Relaxed structures from a DFT study of an ordered monolayer of the sulfonic acid C4H10O3S (R-SO3H → RSO3* + ½ H2, R = butyl) on bare RuAl(110)

They can include metastable forms, forms that only their symmetry keeps from distorting, and reference structures, such as a clean host or a free molecule. Many lattices were held, and may come from another functional. Learned potentials proposed many of the starting structures, and made any amorphous part.

A slab (8 Al, 4 C, 9 H, 3 O, 8 Ru and 1 S atoms), relaxed in rev-vdW-DF2 with the first 8 atoms held:
33
Lattice="-2.9768 4.2098 0 -2.9768 -4.2098 0 0 0 36" pbc="T T F"
Ru -2.977 -2.105 1
Al -4.465 0 1
Al -1.488 0 1
Ru -2.977 2.105 1
Al -1.488 -2.105 3.105
Ru -2.977 0 3.105
Ru 0 0 3.105
Al -1.488 2.105 3.105
Ru -2.95 -2.112 5.226
Al -4.458 -0.016 5.192
Al -1.498 0.014 5.208
Ru -3.007 2.108 5.23
Ru -5.915 -0.027 7.289
Ru -3.014 0.016 7.309
Al -1.473 2.049 7.269
Al -1.517 -2.036 7.498
O -1.61 -2.19 9.482
O -5.672 -0.192 9.539
O -3.187 0.001 9.623
S -4.494 0.608 9.948
H -3.444 -2.318 11.554
C -4.607 0.737 11.725
H -0.731 0.191 11.938
H -3.893 1.529 12.003
H -4.246 -0.221 12.132
C -3.059 -3.154 12.166
H -2.121 2.362 13.552
C -3.132 -2.798 13.653
H -2.554 -1.873 13.836
H -2.164 0.652 14.034
C -1.594 1.59 14.14
H -2.638 -3.587 14.25
H -1.632 1.891 15.198

A slab (8 Al, 4 C, 9 H, 3 O, 8 Ru and 1 S atoms), relaxed in rev-vdW-DF2 with the first 8 atoms held:
33
Lattice="-2.9768 4.2098 0 -2.9768 -4.2098 0 0 0 36" pbc="T T F"
Ru -2.977 -2.105 1
Al -4.465 0 1
Al -1.488 0 1
Ru -2.977 2.105 1
Al -1.488 -2.105 3.105
Ru -2.977 0 3.105
Ru 0 0 3.105
Al -1.488 2.105 3.105
Ru -2.979 -2.106 5.211
Al -4.466 -0.001 5.224
Al -1.487 -0.003 5.23
Ru -2.974 2.103 5.213
Al -1.491 -2.044 7.278
Al -1.485 2.056 7.294
Ru -5.906 0.003 7.374
Ru -3.023 0.003 7.371
O -5.711 0.081 9.501
O -3.217 0.141 9.496
S -4.455 -0.152 10.3
O -4.429 -1.46 10.924
H -1.65 -2.139 11.003
C -4.473 1.124 11.549
H -3.454 1.131 11.972
H -0.58 0.804 12.077
C -2.583 -3.334 12.59
H -2.732 -1.24 13.091
H -5.374 -0.088 13.096
C -2.638 -2.205 13.621
H -1.791 1.856 14.041
H -1.686 -2.166 14.182
C -3.81 -2.375 14.588
H -0.774 0.872 15.121
H -3.834 -1.572 15.342

A slab (8 Al, 4 C, 9 H, 3 O, 8 Ru and 1 S atoms), relaxed in rev-vdW-DF2 with the first 8 atoms held:
33
Lattice="5.9535 0 0 0 4.2098 0 0 0 36" pbc="T T F"
Al 1.488 0 1
Al 4.465 0 1
Ru 0 2.105 1
Ru 2.977 2.105 1
Ru 0 0 3.105
Ru 2.977 0 3.105
Al 1.488 2.105 3.105
Al 4.465 2.105 3.105
Al 1.493 0.001 5.187
Al 4.459 0 5.218
Ru 2.989 2.105 5.222
Ru 5.939 2.105 5.224
Ru 0.012 0.009 7.302
Ru 2.956 0.008 7.324
Al 1.489 2.108 7.291
Al 4.46 2.092 7.398
O 4.476 2.174 9.343
O 5.753 0.009 9.563
O 3.202 4.205 9.675
S 4.491 3.533 9.933
H 0.202 1.757 11.436
C 4.611 3.248 11.69
H 0.809 3.371 11.803
H 3.769 2.577 11.928
C 0.015 2.649 12.063
H 4.432 0.011 12.178
H 1.733 0.864 13.275
C 0.095 2.278 13.546
H 5.261 1.539 13.786
H 2.249 2.481 13.809
C 1.465 1.715 13.925
H 5.828 3.167 14.166
H 1.491 1.367 14.969

A slab (20 Al, 8 C, 18 H, 6 O, 20 Ru and 2 S atoms), relaxed in rev-vdW-DF2 with the first 20 atoms held:
74
Lattice="2.9768 8.4196 0 -5.9535 4.2098 0 0 0 36" pbc="T T F"
Ru -2.977 2.105 1
Ru 0 2.105 1
Al -4.465 4.21 1
Al -1.488 4.21 1
Al 1.488 4.21 1
Ru -2.977 6.315 1
Ru 0 6.315 1
Al -1.488 8.42 1
Al 1.488 8.42 1
Ru -2.977 10.524 1
Ru 0 0 3.105
Al -1.488 2.105 3.105
Ru -2.977 4.21 3.105
Ru 0 4.21 3.105
Al -4.465 6.315 3.105
Al -1.488 6.315 3.105
Al 1.488 6.315 3.105
Ru -2.977 8.42 3.105
Ru 0 8.42 3.105
Al -1.488 10.524 3.105
Ru 0.028 2.101 5.228
Al -4.451 4.209 5.228
Al -1.505 4.204 5.175
Ru -0.026 6.322 5.228
Al -4.44 8.426 5.187
Al -1.512 8.419 5.238
Al 1.489 8.422 5.217
Ru -2.987 10.539 5.184
Ru 0.01 10.511 5.184
Ru -2.979 6.311 5.268
Ru -0.001 4.205 7.218
Al -1.492 10.522 7.226
Al -1.451 2.074 7.29
Ru -2.951 4.134 7.347
Al 1.455 6.343 7.288
Ru -0.01 8.471 7.332
Ru -2.965 12.584 7.335
Al -1.513 6.3 7.437
Ru -3.007 8.498 7.384
Al -4.445 6.336 7.468
O -1.425 6.378 9.435
O -3.277 4.099 9.541
O -4.524 6.219 9.528
O -5.771 4.093 9.591
O -0.143 8.48 9.594
O -2.633 8.518 9.669
S -4.518 4.79 9.974
S -1.391 7.776 9.98
H -1.113 2.916 10.973
H 1.414 7.317 11.141
H -0.551 10.83 11.285
H -0.418 5.598 11.563
H -1.35 1.337 11.744
C -4.47 4.806 11.781
H -2.33 4.814 11.764
C -1.331 7.544 11.753
H -3.97 9.184 11.767
C -1.474 2.418 11.89
H -2.357 7.247 12.022
C -2.936 2.775 12.141
H -5.319 4.185 12.103
H -4.672 5.85 12.061
C 1.16 6.943 12.147
C -0.301 6.499 12.189
H -1.135 8.541 12.178
C -3.133 4.292 12.304
C -3.868 9.993 12.508
H -2.812 10.304 12.507
H -0.832 2.738 12.731
H 1.303 7.785 12.851
H -0.337 10.675 13.041
H -0.561 6.2 13.222
H -3.044 4.582 13.367
H 1.853 5.377 13.509

A slab (20 Al, 8 C, 18 H, 6 O, 20 Ru and 2 S atoms), relaxed in rev-vdW-DF2 with the first 20 atoms held:
74
Lattice="-8.9303 8.4196 0 -2.9768 -4.2098 0 0 0 36" pbc="T T F"
Ru -2.977 -2.105 1
Al -4.465 0 1
Al -1.488 0 1
Ru -8.93 2.105 1
Ru -5.954 2.105 1
Ru -2.977 2.105 1
Al -10.419 4.21 1
Al -7.442 4.21 1
Al -4.465 4.21 1
Ru -8.93 6.315 1
Al -4.465 -2.105 3.105
Al -1.488 -2.105 3.105
Ru -5.954 0 3.105
Ru -2.977 0 3.105
Ru 0 0 3.105
Al -7.442 2.105 3.105
Al -4.465 2.105 3.105
Ru -8.93 4.21 3.105
Ru -5.954 4.21 3.105
Al -7.442 6.315 3.105
Ru -2.963 -2.119 5.233
Al -4.456 -0.003 5.172
Al -1.496 -0.003 5.214
Ru -8.892 2.123 5.246
Ru -5.977 2.108 5.235
Ru -2.975 2.106 5.19
Al -10.441 4.19 5.19
Al -7.415 4.23 5.207
Al -4.472 4.206 5.188
Ru -8.964 6.299 5.232
Ru -5.926 -0.035 7.249
Al -4.467 -2.151 7.303
Ru -3.039 0.022 7.298
Al -4.472 2.111 7.276
Ru -8.964 4.2 7.274
Ru -5.885 4.251 7.336
Al -7.453 6.272 7.272
Ru -8.917 8.401 7.323
Al -1.518 -2.038 7.505
Al -7.38 2.17 7.551
H -6.092 -0.461 9.393
O -7.279 2.069 9.448
O -9.148 4.155 9.474
O -5.807 4.349 9.546
O -10.474 6.232 9.5
H -3.542 0.006 9.644
O -11.633 4.072 9.587
S -10.395 4.804 9.948
S -7.762 0.922 10.296
C -6.307 -0.118 10.443
C -3.789 -0.167 10.725
H -5.042 1.609 10.657
H -3.941 -1.259 10.809
C -5.093 0.578 11.048
H -3.639 3.202 11.014
H -1.684 -0.238 11.257
H -2.44 1.347 11.532
C -2.608 0.258 11.591
O -8.184 1.338 11.612
H -8.496 6.073 11.614
C -10.273 4.843 11.723
H -8.183 4.366 11.941
H -2.106 -2.852 12.052
H -5.227 0.655 12.142
H -10.568 3.835 12.056
C -8.86 5.202 12.185
H -2.787 0.01 12.652
C -8.826 5.502 13.686
H -6.85 6.442 13.652
H -9.418 6.415 13.89
H -6.827 4.734 14.081
H -9.326 4.683 14.236
C -7.399 5.666 14.208
H -7.393 5.935 15.275

A slab (20 Al, 8 C, 18 H, 6 O, 20 Ru and 2 S atoms), relaxed in rev-vdW-DF2 with the first 20 atoms held:
74
Lattice="-8.9303 8.4196 0 -2.9768 -4.2098 0 0 0 36" pbc="T T F"
Ru -2.977 -2.105 1
Al -4.465 0 1
Al -1.488 0 1
Ru -8.93 2.105 1
Ru -5.954 2.105 1
Ru -2.977 2.105 1
Al -10.419 4.21 1
Al -7.442 4.21 1
Al -4.465 4.21 1
Ru -8.93 6.315 1
Al -4.465 -2.105 3.105
Al -1.488 -2.105 3.105
Ru -5.954 0 3.105
Ru -2.977 0 3.105
Ru 0 0 3.105
Al -7.442 2.105 3.105
Al -4.465 2.105 3.105
Ru -8.93 4.21 3.105
Ru -5.954 4.21 3.105
Al -7.442 6.315 3.105
Ru -2.96 -2.107 5.228
Al -7.422 -0.006 5.223
Al -4.483 -0.004 5.183
Al -1.475 0.002 5.19
Ru -8.903 2.104 5.238
Ru -5.972 2.109 5.23
Ru -2.973 2.099 5.197
Al -10.431 4.193 5.2
Al -7.44 4.218 5.208
Ru -8.957 6.305 5.224
Ru -2.995 0.03 7.24
Al -4.456 -2.12 7.308
Al -4.479 2.093 7.281
Ru -8.975 4.203 7.303
Ru -5.919 4.224 7.307
Al -7.454 6.272 7.275
Ru -8.926 8.412 7.324
Ru -5.924 -0.039 7.367
Al -1.505 -2.042 7.46
Al -7.415 2.162 7.498
O -1.581 -2.122 9.469
O -7.422 2.022 9.501
O -6.188 -0.107 9.626
O -11.663 4.128 9.633
O -5.707 4.122 9.579
O -9.174 4.222 9.552
S -7.44 0.61 9.972
S -10.436 4.886 9.956
H -8.547 6.209 11.588
C -7.473 0.7 11.749
C -10.35 5.029 11.735
H -5.385 1.217 11.918
H -2.16 -2.617 11.997
H -8.473 1.087 12.005
H -6.492 2.6 11.997
H -8.276 4.518 12.019
H -4.426 3.862 12.08
H -10.693 4.063 12.136
C -8.939 5.381 12.206
C -6.352 1.557 12.33
H -9.911 2.48 13.627
C -8.916 5.769 13.687
H -9.494 6.701 13.828
C -6.329 1.467 13.86
H -4.223 1.976 14.101
H -6.219 0.409 14.157
H -6.938 4.998 14.175
C -7.495 5.948 14.221
H -7.304 1.8 14.264
H -5.327 3.36 14.275
H -9.435 4.995 14.283
C -5.206 2.288 14.49
H -7.492 6.287 15.269
H -5.187 2.17 15.585
